Q: What does r2SCAN give for TiVSi [Pnma]?
A: The d_NN(V–Si) is 2.44 angstrom and the d_NN(Ti–Si) is 2.59 angstrom.

Q: What does r2SCAN give for YCuAl2 [Cmcm]?
A: The d_NN(Cu–Al) is 2.38 angstrom and the d_NN(Y–Cu) is 3.13 angstrom.

Q: What does r2SCAN give for LaGd(PO4)2 [#119]?
A: The d_NN(P–O) is 1.54 angstrom, the d_NN(Gd–O) is 2.40 angstrom and the d_NN(La–O) is 2.43 angstrom.

Task: estimate the r2SCAN result for SrRhSi2 [Cmcm].
Answer: d_NN(Rh–Si) 2.43 angstrom and d_NN(Sr–Rh) 3.16 angstrom

Q: What does r2SCAN+U give for NaMn3O8 [C2/m]?
A: The d_NN(Mn–O) is 1.59 angstrom and the d_NN(Na–O) is 2.39 angstrom.

Q: What does r2SCAN+rVV10 give for Rb5TlCl6 [#12]?
A: The d_NN(Tl–Cl) is 3.23 angstrom and the d_NN(Rb–Cl) is 3.25 angstrom.

Q: What does r2SCAN give for Li3PaS4 [#13]?
A: The d_NN(Pa–S) is 2.55 angstrom and the d_NN(Li–S) is 2.56 angstrom.

Q: What does r2SCAN give for theta-Cr7Al45?
A: The d_NN(Cr–Al) is 2.45 angstrom and the smallest aluminum–aluminum separation d_min is 2.55 angstrom.

Task: estimate the r2SCAN+rVV10 result for Pb3HgBr6 [#11].
Answer: d_NN(Pb–Br) 2.98 angstrom and d_NN(Hg–Br) 3.37 angstrom

Q: What does r2SCAN give for YTi3Fe8 [#160]?
A: The smallest iron–iron separation d_min is 2.42 angstrom, the d_NN(Ti–Fe) is 2.79 angstrom and the d_NN(Y–Fe) is 2.89 angstrom.

Q: What does r2SCAN give for Mg6RhCu2 [#164]?
A: The d_NN(Mg–Rh) is 2.56 angstrom and the d_NN(Mg–Cu) is 2.70 angstrom.

Task: estimate the r2SCAN result for ordered SrHf0.5Zr0.5P2 [#10].
Answer: d_NN(Hf–P) 2.67 angstrom, d_NN(Zr–P) 2.69 angstrom and d_NN(Sr–P) 3.01 angstrom

Task: estimate the r2SCAN result for Y6GeS4 [Cmcm].
Answer: d_NN(Y–S) 2.69 angstrom and d_NN(Y–Ge) 2.89 angstrom

Task: estimate the r2SCAN result for La3AgAl3Sn2 [#189].
Answer: d_NN(Ag–Al) 2.84 angstrom, d_NN(La–Ag) 3.05 angstrom and d_NN(Al–Sn) 3.06 angstrom

Task: estimate the r2SCAN+U result for AcFePoO6 [P-31c].
Answer: d_NN(Fe–O) 2.03 angstrom, d_NN(Po–O) 2.04 angstrom and d_NN(Ac–O) 2.55 angstrom

Q: What does r2SCAN+rVV10 give for Sr4SbSe2 [Cmcm]?
A: The d_NN(Sr–Se) is 3.03 angstrom and the d_NN(Sr–Sb) is 3.31 angstrom.

Q: What does r2SCAN give for K2CdZn2O4 [#12]?
A: The d_NN(Zn–O) is 1.94 angstrom, the d_NN(Cd–O) is 2.27 angstrom and the d_NN(K–O) is 2.85 angstrom.

Task: estimate the r2SCAN+rVV10 result for Cs3As [P63cm].
Answer: d_NN(Cs–As) 3.62 angstrom

Task: estimate the r2SCAN result for Nb2Ni2Ir [P4/mbm].
Answer: smallest nickel–nickel separation d_min 2.36 angstrom, d_NN(Nb–Ni) 2.44 angstrom and d_NN(Ni–Ir) 2.65 angstrom

Task: estimate the r2SCAN+rVV10 result for TlAgHg2S4 [I-42m].
Answer: d_NN(Ag–S) 2.52 angstrom, d_NN(Tl–S) 2.55 angstrom and d_NN(Hg–S) 2.56 angstrom

Task: estimate the r2SCAN result for Ni9Ge2S2 [#119].
Answer: d_NN(Ni–S) 2.19 angstrom, d_NN(Ni–Ge) 2.47 angstrom and smallest nickel–nickel separation d_min 2.48 angstrom

Task: estimate the r2SCAN+U result for K3CaCr2O8H [C2/m].
Answer: d_NN(O–H) 1.21 angstrom, d_NN(Cr–O) 1.69 angstrom, d_NN(Ca–O) 2.32 angstrom and d_NN(K–O) 2.65 angstrom

Task: estimate the r2SCAN result for Ba2Rh4BiSb3 [P-4m2].
Answer: d_NN(Rh–Sb) 2.68 angstrom, d_NN(Rh–Bi) 2.72 angstrom and d_NN(Ba–Rh) 3.52 angstrom

Q: What does r2SCAN give for LaRhCN [#129]?
A: The d_NN(C–N) is 1.37 angstrom, the d_NN(Rh–C) is 2.24 angstrom and the d_NN(La–N) is 2.56 angstrom.

Task: estimate the r2SCAN result for AcRhSbO6 [P-31c].
Answer: d_NN(Rh–O) 2.00 angstrom, d_NN(Sb–O) 2.00 angstrom and d_NN(Ac–O) 2.53 angstrom

Q: What does r2SCAN give for Ba6Pd2P [#58]?
A: The d_NN(Ba–P) is 3.17 angstrom and the d_NN(Ba–Pd) is 3.21 angstrom.

Task: estimate the r2SCAN result for BaRhIn [#62].
Answer: d_NN(Rh–In) 2.79 angstrom and d_NN(Ba–Rh) 3.17 angstrom

Q: What does r2SCAN give for Ba2PtIn7 [#115]?
A: The smallest indium–indium separation d_min is 2.81 angstrom, the d_NN(Pt–In) is 2.81 angstrom and the d_NN(Ba–Pt) is 3.73 angstrom.

Task: estimate the r2SCAN+rVV10 result for Cs2B12I12 [#148].
Answer: smallest boron–boron separation d_min 1.78 angstrom, d_NN(B–I) 2.17 angstrom and d_NN(Cs–I) 3.85 angstrom

Task: estimate the r2SCAN result for CaSbF6 [R-3].
Answer: d_NN(Sb–F) 2.04 angstrom and d_NN(Ca–F) 2.26 angstrom

Q: What does r2SCAN give for Ba2Cu2Ga [Immm]?
A: The smallest copper–copper separation d_min is 2.41 angstrom, the d_NN(Cu–Ga) is 2.51 angstrom and the d_NN(Ba–Cu) is 3.43 angstrom.

Task: estimate the r2SCAN+rVV10 result for K2PdPo2 [Immm].
Answer: d_NN(Pd–Po) 2.75 angstrom and d_NN(K–Po) 3.56 angstrom